Computed values

monoclinic MgFe₂F₆ (C2/m)
functional: DFT (PBE)
lead of parallel spins over the best other order: -1 meV per magnetic atom

MnGaO2(OH)2 (Fdd2)
functional: r2SCAN+U
lead of parallel spins over the best other order: -9 meV per magnetic atom

Co2BiTe (P-6m2)
functional: DFT (r2SCAN)
lead of parallel spins over the best other order: 102 meV per magnetic atom

rhombohedral K₂RuSbO₆ (R3̄)
functional: DFT (r2SCAN)
lead of parallel spins over the best other order: -259 meV per magnetic atom

monoclinic CuFeOF₃ (P2₁)
functional: r2SCAN+rVV10
lead of parallel spins over the best other order: -83 meV per magnetic atom

trigonal KFe₄O₇ (P312)
functional: r2SCAN+U
lead of parallel spins over the best other order: -261 meV per magnetic atom

orthorhombic NiMnBr₄ (P2₁2₁2)
functional: r2SCAN+U+rVV10
lead of parallel spins over the best other order: -47 meV per magnetic atom

tetragonal NaYCu₂O₄ (P4/mmm)
functional: r2SCAN+rVV10
lead of parallel spins over the best other order: -41 meV per magnetic atom

Ba4MnO5 (Pmmn)
functional: DFT (r2SCAN)
lead of parallel spins over the best other order: -80 meV per magnetic atom

monoclinic La₂CoMnO₆
functional: DFT (PBE)
lead of parallel spins over the best other order: 13 meV per magnetic atom

hexagonal Lu₆VSb₂ (P6̄2m)
functional: DFT (r2SCAN)
lead of parallel spins over the best other order: 77 meV per magnetic atom

monoclinic AgHgCl₄ (P2₁/c)
functional: r2SCAN+rVV10
remark: the magnetic order is undecided
lead of parallel spins over the best other order: -2.6 meV per magnetic atom

cubic LiMnCuGe (F4̄3m)
functional: DFT (r2SCAN)
lead of parallel spins over the best other order: -144 meV per magnetic atom

trigonal BiMnTaO₆ (P3̄1c)
functional: r2SCAN+U
lead of parallel spins over the best other order: -1 meV per magnetic atom

NaMnH3 (Pm-3m)
functional: DFT (r2SCAN)
lead of parallel spins over the best other order: 48 meV per magnetic atom

cubic Co₂GeO₄ (Fd3̄m)
functional: DFT (r2SCAN)
lead of parallel spins over the best other order: -108 meV per magnetic atom

tetragonal Th₃MnSb₄N₂ (P4/nmm)
functional: DFT (r2SCAN)
lead of parallel spins over the best other order: -332 meV per magnetic atom

orthorhombic LiV₂Cl₆ (Pnnm)
functional: DFT (r2SCAN)
lead of parallel spins over the best other order: 14.3 meV per magnetic atom

orthorhombic CrNbO₄ (Pnc2)
functional: r2SCAN+rVV10
lead of parallel spins over the best other order: 3 meV per magnetic atom

CdTcI2Cl4 (P-1)
functional: r2SCAN+rVV10
lead of parallel spins over the best other order: -29 meV per magnetic atom

Ba2MnScO5 (Pmc21)
functional: r2SCAN+U
lead of parallel spins over the best other order: -10 meV per magnetic atom

CoCrF6 (P-1)
functional: r2SCAN+U
lead of parallel spins over the best other order: -72.2 meV per magnetic atom

Ba2Fe2O5 (Pmma)
functional: r2SCAN+U
lead of parallel spins over the best other order: -262 meV per magnetic atom

orthorhombic VOF (Pmmn)
functional: r2SCAN+rVV10
lead of parallel spins over the best other order: -4 meV per magnetic atom

rhombohedral La₂Fe₃Co₂Ni₁₂ (R3̄m)
functional: DFT (r2SCAN)
lead of parallel spins over the best other order: 68 meV per magnetic atom

Mn3Si4O12 (P4/nbm)
functional: r2SCAN+U+rVV10
lead of parallel spins over the best other order: -1 meV per magnetic atom

monoclinic CaNi(SeO₃)₂ (C2/c)
functional: r2SCAN+U
lead of parallel spins over the best other order: -1 meV per magnetic atom

VO (Cmcm)
functional: DFT (r2SCAN)
lead of parallel spins over the best other order: -492 meV per magnetic atom

monoclinic NiMn₂Cr₂O₈ (C2/m)
functional: DFT (r2SCAN)
lead of parallel spins over the best other order: -44 meV per magnetic atom

CoMnFeF6 (Cm)
functional: r2SCAN+U
lead of parallel spins over the best other order: -13 meV per magnetic atom

monoclinic Fe(HF₂)F₂ (Cc)
functional: r2SCAN+U
lead of parallel spins over the best other order: -78 meV per magnetic atom

tetragonal Mn₂Pt₅Zn (P4mm)
functional: DFT (r2SCAN)
lead of parallel spins over the best other order: -203 meV per magnetic atom